Simulation summary

AlP (F-43m) with S on 6.25% of the P sites (1.5×10²¹ cm⁻³), periodic array of neutral dopants, at the undoped r2SCAN lattice, no spin-orbit coupling | LAK on r2SCAN geometries (remark: the same calculation in HSE06 missed its lab check) | calculated change in the band gap on doping (between the host-like band edges): 0.050 eV
Cl-terminated Si(100)-(2×1) (one Cl per dimer atom), C atom (in C6H18AlN3; bonded to 3 H and N; C-N 1.44 Å; one of 4 alike) of reacted Al(NMe2)3 (turned into C6H18AlClN3 (with Cl from the slab, on Si)), 0.85 nm⁻² coverage | r2SCAN+rVV10 (remark: other products may be lower) | shortest bond length C-H: 1.09 Å | longest bond length C-H: 1.11 Å | height above the adsorbate-free surface's top heavy atom: 2.8 Å